Calculations on AgTlSnCl3F3 [P1, no. 1] with LAK (remark: doubtful: it includes the strain energy of another functional's geometry) yield a mixing energy relative to AgTlSnF6 and AgTlSnCl6 in the P312 structure of -25.01 meV/atom.
Calculations on AgTlSnCl5F [P1, no. 1] with LAK (remark: doubtful: it includes the strain energy of another functional's geometry) yield a mixing energy relative to AgTlSnF6 and AgTlSnCl6 in the P312 structure of -19.38 meV/atom.
Calculations on AgTlSnClF5 [P1, no. 1] with LDA (remark: doubtful: it includes the strain energy of another functional's geometry) yield a mixing energy relative to AgTlSnF6 and AgTlSnCl6 in the P312 structure of -16.41 meV/atom.